Calculated properties

A neutral Nb vacancy (next to 4 Mn and 10 Nb) in Nb5Mn (P4/mmm) (24-atom cell, Nb-rich) was studied in r2SCAN+SOC (remark: doubtful: it includes the strain energy of another functional's geometry), where its formation energy equals 3.74 eV.
Within r²SCAN, the (11$\bar{2}$0) surface plane of rhombohedral Sr$_2$FeAuO$_6$ (No. 148) (slab thickness = 5.6 Å) (remark: not the ground state) is found to have an ionization potential of 5.37 eV.
Within GGA-PBEsol, Sc6ZnSb2 (P-62m) is found to have a bulk modulus of 78 GPa.
Within PET-OMat-S (machine-learned potential), tetragonal Pd$_4$Ni$_5$ (No. 139) is found to have a shear modulus (Hill average) of 68.02 GPa, a Young's modulus (Hill average) of 181.1 GPa, an elastic constant C11 of 291.5 GPa, an elastic constant C12 of 95.34 GPa, an elastic constant C13 of 150.2 GPa and an elastic constant C33 of 237.2 GPa.
The (11$\bar{2}$0) surface plane of trigonal In$_3$Cu$_2$Co$_2$Sb$_3$ (No. 156) (slab thickness = 4.1 Å) was studied in MACE-MPA-0 (machine-learned potential), where its surface energy equals 0.54 J/m².
The neutral B interstitial in tetragonal Mg$_5$LaY$_2$ (No. 139) (40-atom supercell, referenced to the pure elements) was studied in optB88-vdW (remark: doubtful: it includes the strain energy of another functional's geometry), where its formation energy equals 0.08 eV.
Within HSE06, orthorhombic Nb$_5$Si$_2$P (No. 69) is found to have a density of states within about 0.4 eV of the Fermi level of 0.421 states/eV per atom.
A neutral V vacancy in V6CrGe (Pm-3) (32-atom cell, from the pure elements) was studied in PET-OMat-S (machine-learned potential), where its formation energy equals 2.80 eV.
Neutral antisite Pd on the Ca sublattice in orthorhombic CaPdO$_3$ (No. 63) (30-atom supercell, referenced to the pure elements) was studied in SevenNet-0 (machine-learned potential) (remark: doubtful), where its formation energy equals 6.11 eV.
A (0001) film of AcAt3 (about 12 Å thick, with I for the outermost At) was studied in HSE06, where its computed smallest direct gap equals 3.227 eV.
orthorhombic Ru$_2$TaVO$_8$ (No. 44) was studied in r²SCAN, where its bulk modulus equals 261 GPa.
Within HSE06, the (110) surface plane of orthorhombic Fe$_3$Co$_2$Pt$_4$Ni (No. 25) (slab thickness = 6.4 Å) is found to have a computed band gap of 0.00 eV.